{"compound": "monoclinic Zn2Pb2STe2Se", "space_group": "#6", "method": "BEEF-vdW", "conduction-band effective mass [m0]": 0.26}
{"compound": "cubic VCsF3", "method": "PBEsol+D3(BJ)-ATM", "remark": "doubtful", "conduction-band effective mass [m0]": 1.54}
{"compound": "rhombohedral Zn2Hg2S3Se", "space_group": "#160", "method": "HSE06", "conduction-band effective mass [m0]": 0.11}
{"compound": "monoclinic Bi2OTe2", "space_group": "#12", "method": "HLE16", "conduction-band effective mass [m0]": 0.28}
{"compound": "orthorhombic CdMgSeTe", "space_group": "#24", "method": "PBEsol", "conduction-band effective mass [m0]": 0.13}
{"compound": "W4TeSe7", "space_group": "Cm", "method": "optB88-vdW", "remark": "doubtful", "conduction-band effective mass [m0]": 0.51}
{"compound": "triclinic In2AgLiSe3Te", "space_group": "#1", "method": "PBEsol", "conduction-band effective mass [m0]": 0.10}
{"compound": "Y2Tl2TeS3", "space_group": "Cm", "method": "LDA", "conduction-band effective mass [m0]": 1.14}
{"compound": "tetragonal PbCuAgSiTe4", "space_group": "#82", "method": "HSE06", "conduction-band effective mass [m0]": 0.88}
{"compound": "Ba4Si2Se7S", "space_group": "Pm", "method": "PBEsol", "remark": "doubtful", "conduction-band effective mass [m0]": 0.68}
{"compound": "triclinic Co4SbAs3S4", "space_group": "#1", "method": "optB88-vdW+U", "conduction-band effective mass [m0]": 1.87}
{"compound": "monoclinic KSeO2Cl", "space_group": "#11", "method": "r2SCAN", "remark": "doubtful", "conduction-band effective mass [m0]": 0.53}
{"compound": "orthorhombic HgMg3O4", "space_group": "#47", "method": "BLYP+D3", "conduction-band effective mass [m0]": 0.23}
{"compound": "monoclinic Ca6SeTe2S3", "space_group": "#5", "method": "r²SCAN+D3(BJ)-ATM", "remark": "doubtful", "conduction-band effective mass [m0]": 0.40}
{"compound": "CaMgSe2", "space_group": "R-3m", "method": "LDA", "conduction-band effective mass [m0]": 0.43}
{"compound": "tetragonal W2CaSrO8", "space_group": "#82", "method": "HSE06", "remark": "doubtful", "conduction-band effective mass [m0]": 3.02}